Calculated properties

r2SCAN predicts that Sc₂AlSi₂ [C2/c, monoclinic] has a formation energy of -0.71 eV atom⁻¹.
PBEsol predicts that TiGa [Cmcm] has a formation energy of -0.48 eV atom⁻¹.
r2SCAN+rVV10 gives Bi₂ZnO₂Cl₄ [P-4m2, tetragonal] a formation energy of -1.47 eV atom⁻¹.
r2SCAN+rVV10 predicts that MgPuO₂(OH)₄·2H₂O [P-1, triclinic] has a formation energy of -1.66 eV atom⁻¹.
r2SCAN+D4 gives WO₂(TeO₃) [P-1, triclinic] a formation energy of -1.78 eV atom⁻¹.
r2SCAN+rVV10 predicts that Cs4ZnSbCl3 [P3m1] has a formation energy of -1.69 eV atom⁻¹.
r2SCAN gives TlAlTe2 [Pnma] (no spin) a formation energy of -0.51 eV atom⁻¹.
HSE06 gives Cu4SiAs2P6 [C2/c] a formation energy of -0.16 eV atom⁻¹.
r2SCAN+U gives Li7Fe9O16 [P1] a formation energy of -1.86 eV atom⁻¹.
r2SCAN+rVV10 predicts that Ba2AgAlS4 [P-1] has a formation energy of -1.68 eV atom⁻¹.
r2SCAN+U gives MnHfF6 [Fm-3m] a formation energy of -3.67 eV atom⁻¹.
r2SCAN+U gives RbCuCoF₇ [P-1, triclinic] a formation energy of -2.19 eV atom⁻¹.
r2SCAN+D4 gives NH4PBr4 [P-1] a formation energy of -0.49 eV atom⁻¹.
r2SCAN+rVV10 predicts that neodymium monotelluride (NdTe) [Fm-3m, cubic] has a formation energy of -1.69 eV atom⁻¹. In experiments on it, the formation enthalpy is -72 kcal/mol (298 K).
r2SCANh gives perovskite barium stannate a formation energy of -2.46 eV atom⁻¹.
r2SCAN predicts that hcp cobalt has a formation energy of 0.03 eV atom⁻¹. In the lab, Co (β, fcc, Fm-3m) shows a formation enthalpy of 0.11 kcal/mol (298 K, relative to hexagonal α-Co).
optB86b-vdW predicts that ordered PdSe₀.₅S₁.₅ [Cc, monoclinic] has a formation energy of -0.27 eV atom⁻¹.
HSE06 predicts that barium carbonate (BaCO₃) [P-42₁m, tetragonal] has a formation energy of -2.26 eV atom⁻¹. Measurements on BaCO3 (witherite, Pnma) find a formation enthalpy of -1216.3 kJ/mol (298 K).
PBE gives Gd₃Ni₂ [C2/m, monoclinic] a formation energy of -0.33 eV atom⁻¹.
r2SCAN gives KB2PO6 [Fdd2] a formation energy of -2.47 eV atom⁻¹.
r2SCAN+U gives Ni₆Fe₂O₉ [P-31m, trigonal] a formation energy of -1.33 eV atom⁻¹.
r2SCAN predicts that ScUO4 [C2/c] has a formation energy of -3.67 eV atom⁻¹.
PBE predicts that Mg₂MoO₅ [C2/c, monoclinic] has a formation energy of -2.35 eV atom⁻¹.
r2SCAN+rVV10 gives FeOsF6 [P-1] a formation energy of -2.08 eV atom⁻¹.